Simulation summary

1. CaSnZr₂S₆ (#123): SCAN (remark: doubtful: it includes the strain energy of another functional's geometry) formation energy -1.32 eV per atom
2. Ta₃Mo₅ (#47): LDA formation energy -0.13 eV per atom
3. HgZnS2 (P3m1): PBEsol+D3(BJ) (remark: doubtful: it includes the strain energy of another functional's geometry) formation energy -0.50 eV per atom
4. SrInAs (#156): SevenNet-0+D3(BJ) (machine-learned potential) formation energy -0.69 eV per atom
5. Na₂PbO₂ (sodium plumbite) (#15): revPBE formation energy -1.14 eV per atom
6. ZnTe₅ (#53): optB88-vdW (remark: doubtful: it includes the strain energy of another functional's geometry) formation energy 0.19 eV per atom
7. MoReS3Se (P3m1): PBE (remark: doubtful: it includes the strain energy of another functional's geometry) formation energy -0.54 eV per atom
8. Ba₂PbSnF₈ (#99): PBE+D3(BJ) formation energy -3.11 eV per atom